Computed values

Within LDA, the (001) facet of Nb2W (space group I4/mmm) (film 9.7 angstroms in thickness) is found to have a density of states within about 0.2 eV of the Fermi level of 1.345 states/eV per atom.
Ba2ZnBi2 (space group Cmc21) was studied in HSE06 (remark: doubtful: it includes the strain energy of another functional's geometry), where its formation energy equals -0.86 eV/atom.